DFT results

r2SCAN+rVV10 and r2SCAN run on chalcopyrite LiInTe2 (I-42d) finished: electron Fröhlich coupling constant = 0.570, electron polaron binding energy = 13 meV, electron polaron effective mass = 0.27 m0, hole Fröhlich parameter α_h = 0.813, hole polaron stabilization energy = 19 meV, polaron-renormalised hole mass = 0.55 m0